Q: What does PET-OMat-S (machine-learned potential) give for Co3Pt3Cu in Cm?
A: The lowest optical phonon at the zone centre (negative if imaginary) is 76.14 cm⁻¹.

Task: estimate the PET-OMAD-S (machine-learned potential) result for tetragonal SrMoS$_{4}$ in I4$_{1}$/amd.
Answer: lowest optical phonon at the zone centre (negative if imaginary) -33.59 cm⁻¹

Task: estimate the DFT (PBEsol) result for cubic Ba$_{2}$RuCdO$_{6}$ in Fm$\bar{3}$m.
Answer: lowest optical phonon at the zone centre (negative if imaginary) -88.43 cm⁻¹

Task: estimate the DFT (PBEsol) result for cubic Pt$_{2}$Zn in Fd$\bar{3}$m.
Answer: lowest optical phonon at the zone centre (negative if imaginary) -92.74 cm⁻¹

Task: estimate the DFT (PBEsol) result for tetragonal UPAs in P4/nmm.
Answer: lowest optical phonon at the zone centre (negative if imaginary) 73.64 cm⁻¹

Task: estimate the DFT (PBEsol) result for Zr5WZn2 in I4/mmm.
Answer: lowest optical phonon at the zone centre (negative if imaginary) 73.05 cm⁻¹

Task: estimate the rVV10 result for triclinic C$_{8}$H$_{16}$N$_{2}$O$_{8}$S$_{2}$ in P$\bar{1}$ (pressure: 6 GPa) (remark: doubtful: the cell isn't fully relaxed).
Answer: lowest optical phonon at the zone centre (negative if imaginary) 54.67 cm⁻¹

Q: What does DFT (PBEsol) give for rhombohedral Y$_{5}$P in R$\bar{3}$m?
A: The lowest optical phonon at the zone centre (negative if imaginary) is 39.14 cm⁻¹.

Q: What does MACE-MPA-0 (machine-learned potential) give for orthorhombic PtSiS in Pca2$_{1}$?
A: The lowest optical phonon at the zone centre (negative if imaginary) is 93.55 cm⁻¹.

Task: estimate the DFT-LDA result for CsNa2As in Fm-3m.
Answer: lowest optical phonon at the zone centre (negative if imaginary) 64.91 cm⁻¹

Task: estimate the DFT (PBEsol) result for orthorhombic Ag$_{2}$UO$_{4}$ in Cmmm.
Answer: lowest optical phonon at the zone centre (negative if imaginary) -29.34 cm⁻¹

Q: What does MACE-MPA-0 (machine-learned potential) give for tetragonal CaTa$_{2}$O$_{6}$ in P4/mmm?
A: The lowest optical phonon at the zone centre (negative if imaginary) is -52.97 cm⁻¹.

Task: estimate the MACE-MPA-0 (machine-learned potential) result for BaSrMnZn2As2O2 in I4mm.
Answer: lowest optical phonon at the zone centre (negative if imaginary) 60.92 cm⁻¹

Q: What does DFT (PBEsol) give for tetragonal Ti$_{2}$MnPt$_{2}$CuAl$_{2}$ in P$\bar{4}$m2?
A: The lowest optical phonon at the zone centre (negative if imaginary) is 78.40 cm⁻¹.

Q: What does MACE-MPA-0 (machine-learned potential) give for Mg5Pd4Fe in P4/mmm (remark: doubtful: it relaxed to a cell whose proportions differ from the given one's by over 8%)?
A: The lowest optical phonon at the zone centre (negative if imaginary) is 59.59 cm⁻¹.

Q: What does DFT (PBEsol) give for tetragonal CaC$_{2}$ in I4/mmm ((001)-plane biaxial strain: +3%)?
A: The lowest optical phonon at the zone centre (negative if imaginary) is 185.2 cm⁻¹, the mean electronic relative permittivity is 4.025, the long-wavelength refractive index (mean over directions) is 2.006 and the birefringence (extraordinary less ordinary index) is 0.281.
As measured, unstrained CaC2 (I4/mmm) has a refractive index of 1.75 and a size of the birefringence of 0.05 (at 589 nm).

Task: estimate the PET-OMat-S (machine-learned potential) result for Sn2Cd4Se3Te3 in Cm.
Answer: lowest optical phonon at the zone centre (negative if imaginary) 14.28 cm⁻¹

Task: estimate the MACE-MPA-0 (machine-learned potential) result for orthorhombic MoInO$_{4}$ in Cmmm.
Answer: lowest optical phonon at the zone centre (negative if imaginary) 91.76 cm⁻¹

Q: What does DFT (PBEsol) give for tetragonal PtS in P4$_{2}$/mmc?
A: The lowest optical phonon at the zone centre (negative if imaginary) is 107.5 cm⁻¹.

Q: What does rev-vdW-DF2 give for orthorhombic SiSe$_{2}$ in Ibam ((001)-plane biaxial strain: +3%)?
A: The lowest optical phonon at the zone centre (negative if imaginary) is 43.77 cm⁻¹.

Q: What does DFT (PBEsol) give for rhombohedral AgAu$_{3}$Bi$_{4}$O$_{8}$ in R$\bar{3}$m?
A: The lowest optical phonon at the zone centre (negative if imaginary) is -152.6 cm⁻¹.

Task: estimate the r2SCAN meta-GGA result for YSc2InN4 in Pmmm.
Answer: lowest optical phonon at the zone centre (negative if imaginary) 131.5 cm⁻¹

Task: estimate the DFT (PBEsol) result for orthorhombic SrCaTiO$_{4}$ in Cmcm.
Answer: lowest optical phonon at the zone centre (negative if imaginary) -118.2 cm⁻¹, mean electronic relative permittivity 5.115 and long-wavelength refractive index (mean over directions) 2.262

Q: What does SevenNet-0 (machine-learned potential) give for hexagonal YNi$_{3}$B$_{2}$ in P6/mmm?
A: The lowest optical phonon at the zone centre (negative if imaginary) is 138.0 cm⁻¹.

Task: estimate the SevenNet-l3i5 (machine-learned potential) result for orthorhombic MoRh$_{5}$ in Cmmm.
Answer: lowest optical phonon at the zone centre (negative if imaginary) 85.74 cm⁻¹

Q: What does PET-OMat-S (machine-learned potential) give for Ba4Pd4Li3AuZn4 in R3m?
A: The lowest optical phonon at the zone centre (negative if imaginary) is 46.95 cm⁻¹.

Task: estimate the MACE-MPA-0 (machine-learned potential) result for cubic Zr$_{2}$FeRh in Fm$\bar{3}$m.
Answer: lowest optical phonon at the zone centre (negative if imaginary) 114.4 cm⁻¹

Q: What does MACE-MPA-0 (machine-learned potential) give for cubic Ba$_{2}$IrZnSe$_{6}$ in Fm$\bar{3}$m?
A: The lowest optical phonon at the zone centre (negative if imaginary) is -75.34 cm⁻¹.

Q: What does SevenNet-l3i5 (machine-learned potential) give for rhombohedral AgNi$_{7}$ in R$\bar{3}$m?
A: The lowest optical phonon at the zone centre (negative if imaginary) is 38.30 cm⁻¹.

Q: What does DFT (PBEsol) give for orthorhombic SiGeO$_{4}$ in Cmmm?
A: The lowest optical phonon at the zone centre (negative if imaginary) is 181.5 cm⁻¹, the mean electronic relative permittivity is 3.886 and the long-wavelength refractive index (mean over directions) is 1.971.

Task: estimate the r2SCAN meta-GGA result for Ni4InSn2Sb in I4/mmm.
Answer: lowest optical phonon at the zone centre (negative if imaginary) -129.3 cm⁻¹

Task: estimate the r2SCAN meta-GGA result for tetragonal Au$_{7}$Cu in I4/mmm.
Answer: lowest optical phonon at the zone centre (negative if imaginary) 50.44 cm⁻¹